DD-RSH-CAM predicts that As-site Cd (Cd_As) in α-As2Se3 (4e Wyckoff site, 3 Se neighbours, mean distance 2.42 Å) (remark: this method missed its lab check) has a lowest value of q among the stable charge states of -1 e.